crystal; space group; case; functional; lowest optical phonon at the zone centre (negative if imaginary) [cm⁻¹]
Ba2AuAs; Fm-3m; on the lattice of Ba2AuSb; HISS+SOC; 43.33
MnP-type platinum monogermanide; #62; biaxial ε∥ = +1.5%, (100) plane; hybrid DFT (HSE06); 42.18
In5AlP6; #156; -; PET-MAD-S 1.6 (machine-learned potential); 35.53
LiTi2Ir3; #123; -; DFT-PBEsol; 98.76
BaCuSn; #187; -; hybrid DFT (HSE06); 74.41
IrRh2Al3; P4/mmm; -; DFT (r2SCAN); 104.6
monoclinic NO2; P21/c; at 6 GPa; rVV10; 70.43
Ti2W3; #166; biaxial ε∥ = +3%, (0001) plane; hybrid DFT (HSE06); 139.3